Compound & Case & Method & Remark & Result \\
\hline
clean Si(111) 2×2 surface with Si adatoms & reaction GeH3Cl(g) → GeH3* + Cl* (dissociative adsorption; GeH3 goes to the Si rest atom and Cl to the Si adatom) at an adatom and the nearest rest atom (bare Si and bare Si), 1.54 nm² simulation cell & transition-state theory on HSE06-D3(BJ)//r2SCAN+rVV10 & r2SCAN+rVV10 missed its lab check on barriers & log10 of the reaction rate per free site in s⁻¹ from the gas at 1 Torr and 400 °C 1.9; log10 of the reaction rate per free site in s⁻¹ from the gas at 1 Torr and 600 °C 2.1; log10 of the reaction rate per free site in s⁻¹ from the gas at 1 Torr and 800 °C 2.2; log10 of the reaction rate per free site in s⁻¹ from the gas at 1 Torr and 1000 °C 2.4; log10 k (s⁻¹) for barrier crossing from the adsorbed state, 400 °C 9.0; log10 k (s⁻¹) for barrier crossing from the adsorbed state, 600 °C 9.8 \\
hydroxylated α-cristobalite SiO$_{2}$(101) (single silanols, 4.9 OH/nm²) & reaction O-ZnMe* + NH3 → O-Zn(NH2)* + CH4 (co-reactant's ligand exchange; following O-H* + ZnMe2 → O-ZnMe* + CH4; the grafted Zn is bonded to one O of the surface), computational cell spanning 1.63 nm^2 & transition-state theory on rev-vdW-DF2//r2SCAN+rVV10 & r2SCAN+rVV10 missed its lab check on barriers & log10 of the reaction rate per free site (s⁻¹) from the gas phase at 1 Torr and 100 °C -0.4; log10 of the reaction rate per free site (s⁻¹) from the gas phase at 1 Torr and 200 °C 0.0; log10 of the reaction rate per free site (s⁻¹) from the gas phase at 1 Torr and 300 °C 0.3; log10 of the reaction rate per free site (s⁻¹) from the gas phase at 1 Torr and 400 °C 0.5; log10 k for the surface reaction of the adsorbed reactant (k in s⁻¹, 100 °C) 0.0; log10 k for the surface reaction of the adsorbed reactant (k in s⁻¹, 200 °C) 2.5 \\
(11$\bar{2}$0) face of AlN, otherwise bare & reaction N2H4(g) + H* → N2H3* + H2(g) (exchange with a surface group; the molecule's H atom bonds to the surface group's H atom, and the rest of the molecule stays on the surface) at a surface Al atom, computational cell spanning 1.07 nm^2 & transition-state theory on r2SCAN+rVV10 & not checked against measurements; the barrier may be largely the molecule's release from another site & log10 of the reaction rate per free site (s⁻¹) from the gas phase at 1 Torr and 1600 °C 4.5; log10 k for the surface reaction of the adsorbed reactant (k in s⁻¹, 1100 °C) 8.9; log10 k for the surface reaction of the adsorbed reactant (k in s⁻¹, 1350 °C) 9.7; log10 k for the surface reaction of the adsorbed reactant (k in s⁻¹, 1600 °C) 10.3 \\
Ge(111), with one H on each top Ge atom & etch step (*Ge)GeH(OH)2 + H2O(g) → *GeH + GeH(OH)3(g) (H2O breaking the last Ge-Ge back bond), 1.25 nm² cell & transition-state theory on r2SCAN+rVV10 & this method missed its lab check on barriers & log10 of the reaction rate per free site in s⁻¹ from the gas phase at 1 Torr and 25 °C -17.4; log10 of the reaction rate per free site in s⁻¹ from the gas phase at 1 Torr and 250 °C -8.9; log10 of the reaction rate per free site in s⁻¹ from the gas phase at 1 Torr and 600 °C -4.3; log₁₀ of the surface reaction rate constant k (s⁻¹) from the adsorbed state at 25 °C -13.9; log₁₀ of the surface reaction rate constant k (s⁻¹) from the adsorbed state at 250 °C -2.5; log₁₀ of the surface reaction rate constant k (s⁻¹) from the adsorbed state at 600 °C 3.5 \\
six-coordinated surface site of GaF$_{3}$(01$\bar{1}$2) & ligand transfer F* + SiHCl(CH3)2 → Cl* + SiHF(CH3)2, which hands Cl to a top Ga atom (originally bonded to 6 F), in-plane supercell area: 2.01 nm2 & transition-state theory on HSE06-D3(BJ)//r2SCAN+rVV10 & r2SCAN+rVV10 missed its lab check on barriers; a lower path may exist & log10 of the reaction rate per free site (s⁻¹) from the gas at 1 Torr and 150 °C 1.0; log10 of the reaction rate per free site (s⁻¹) from the gas at 1 Torr and 250 °C 0.9; log10 of the reaction rate per free site (s⁻¹) from the gas at 1 Torr and 350 °C 0.8; log10 k (k in s⁻¹) at 150 °C, starting from the adsorbed state 1.2; log10 k (k in s⁻¹) at 250 °C, starting from the adsorbed state 3.4; log10 k (k in s⁻¹) at 350 °C, starting from the adsorbed state 4.9 \\
hydroxylated bixbyite In$_{2}$O$_{3}$(111) (3.4 bridging OH nm⁻²) & reaction O-SnMe(NMe2)2* + H2O → O-SnMe(NMe2)(OH)* + HNMe2 (co-reactant's ligand exchange; following O-H* + SnMe(NMe2)3 → O-SnMe(NMe2)2* + HNMe2; the grafted Sn is bonded to one O of the surface), 1.78 nm² simulation cell & transition-state theory on rev-vdW-DF2//r2SCAN+rVV10 & r2SCAN+rVV10 missed its lab check on barriers; the barrier may be largely the molecule's release from another site & log10 of the reaction rate per free site in s⁻¹ from the gas at 1 Torr and 100 °C 4.9; log10 of the reaction rate per free site in s⁻¹ from the gas at 1 Torr and 200 °C 4.1; log10 of the reaction rate per free site in s⁻¹ from the gas at 1 Torr and 300 °C 3.6; log10 of the reaction rate per free site in s⁻¹ from the gas at 1 Torr and 400 °C 3.3; log10 k (s⁻¹) for barrier crossing from the adsorbed state, 100 °C 7.2; log10 k (s⁻¹) for barrier crossing from the adsorbed state, 200 °C 8.4 \\
β-Si3N4(0001) with 6.0 NH2 and 6.0 NH per nm² & reaction N-InMe(NH2)* + NH3 → N-In(NH2)2* + CH4 (co-reactant's ligand exchange; following N-H* + InMe3 → N-InMe2* + CH4 and then N-InMe2* + NH3 → N-InMe(NH2)* + CH4; the grafted In is bonded to one N and two NH2 of the surface), 1.50 nm² cell & transition-state theory on rev-vdW-DF2//r2SCAN+rVV10 & r2SCAN+rVV10 missed its lab check on barriers & log10 of the reaction rate per free site (s⁻¹) from the gas phase at 1 Torr and 100 °C -12.4; log10 of the reaction rate per free site (s⁻¹) from the gas phase at 1 Torr and 200 °C -9.3; log10 of the reaction rate per free site (s⁻¹) from the gas phase at 1 Torr and 300 °C -7.2; log10 of the reaction rate per free site (s⁻¹) from the gas phase at 1 Torr and 400 °C -5.7; log10 k for the surface reaction of the adsorbed reactant (k in s⁻¹, 100 °C) -6.6; log10 k for the surface reaction of the adsorbed reactant (k in s⁻¹, 200 °C) -2.6 \\
clean InN(000-1)-2×2 with In adatoms & reaction H2(g) → H* + H* (dissociative adsorption; H goes to the N rest atom and H to the In adatom) at an adatom and the nearest rest atom (bare In and bare N), 1.30 nm² cell & transition-state theory on RPBE//r2SCAN+rVV10 & r2SCAN+rVV10 missed its lab check on barriers & log10 of the reaction rate per free site in s⁻¹ from the gas at 1 Torr and 400 °C 0.8; log10 of the reaction rate per free site in s⁻¹ from the gas at 1 Torr and 550 °C 1.3; log10 of the reaction rate per free site in s⁻¹ from the gas at 1 Torr and 700 °C 1.7 \\
hydroxylated α-Al$_{2}$O$_{3}$(0001), with 15.3 bridging OH per nm² & reaction O-H* + ZnMe2 → O-ZnMe* + CH4 (first ligand exchange), computational cell spanning 1.37 nm^2 & transition-state theory on RPBE//r2SCAN+rVV10 & r2SCAN+rVV10 missed its lab check on barriers & log10 of the reaction rate per free site (s⁻¹) from the gas phase at 1 Torr and 100 °C -13.9; log10 of the reaction rate per free site (s⁻¹) from the gas phase at 1 Torr and 200 °C -10.7; log10 of the reaction rate per free site (s⁻¹) from the gas phase at 1 Torr and 300 °C -8.5; log10 of the reaction rate per free site (s⁻¹) from the gas phase at 1 Torr and 400 °C -7.0 \\